At the transition-state theory on ωB97M-V//r2SCAN+rVV10 level, the reaction C4H10O3P* + H2O → BuPO3H2 + OH* at a full inhibitor layer of butylphosphonic acid (bound by BuPO3H2 + OH* → PC4H10O3* + H2O; 3.3 per nm²) on amorphous HfO₂ with 6.7 OH per 100 Å² of surface (1.19 nm² periodic slab, gas held at 10 Pa) (remark: r2SCAN+rVV10 missed its lab check on layers' densities and losses; includes a rearrangement of the surface; one patch of a glass that a learned potential made; the saddle may be that of another motion) shows a Arrhenius activation energy of the reaction from the adsorbed state (250 °C) of 0.89 eV and a log10 of the rate constant of the reaction from the adsorbed state in s⁻¹ (250 °C) of 5.5.
According to r2SCAN+rVV10, SiMe3Cl adsorbed on Si(111), with one H on each top Si atom (undissociated, 0.87 molecules/nm²) has a deformation energy of the surface of 0.00 eV, a deformation energy of the adsorbate of 0.00 eV, an interaction energy of the deformed adsorbate and surface of -0.27 eV and a nonlocal dispersion term of the adsorption energy of -0.23 eV.
At the r2SCAN+rVV10 level, the reaction O-H* + AlMe3 → O-AlMe2* + CH4 (first ligand exchange) on amorphous SiO2 with 4.1 OH per nm² (1.45 nm² cell) (remark: this method missed its lab check on barriers; one patch of a glass that a learned potential made) shows an activation barrier (from the adsorbed state) of 0.22 eV, a transition-state energy (relative to the separated reactants) of -0.94 eV and a reverse barrier (from the adsorbed products) of 1.61 eV.
At the r2SCAN meta-GGA level, H_i in low-density a-InGaZnO₄ (ρ = 5.24 g/cm³) (averaged across samples) (remark: a learned potential made the glass; the activation energy is too high, to judge by measurements) shows a long-range migration barrier from the deepest site (charge +1) of 1.30 eV.
According to harmonic transition-state theory on r2SCAN+rVV10//rev-vdW-DF2, the reaction CH3CHCHC* → CH3CCHC* + H* on Ru(10-15) (remark: the same calculation in rev-vdW-DF2 missed its lab check on barriers) has a log10 of the forward rate constant in s⁻¹ (200 °C) of 11.5, a log10 of the forward rate constant in s⁻¹ (300 °C) of 11.8, a log10 of the forward rate constant in s⁻¹ (400 °C) of 12.0 and a log10 of the backward rate constant in s⁻¹ (300 °C, per site at unit coverages) of 6.8.
At the a mean-field microkinetic model on r2SCAN+rVV10//rev-vdW-DF2 (worse than guessing on published processes) level, thermal ALD of Mo on Mo(110) from Mo(CH2CHCHCH2)3, then O3, then H2 (doses: 10 Pa for 2 s then 100 Pa for 10 s then 100 Pa for 10 s, with 5 s purges) (remark: this model missed its lab check; depends on steps whose barriers are unknown; the precursor already loosens a ligand as it lands; the model has no sink for the precursor's carbon, so any that stays limits growth; saturation is unsure, as dense layers rebuild the surface; the window has gaps) shows a lowest temperature of the ALD window (scanned from 50 to 400 °C) of 275 °C.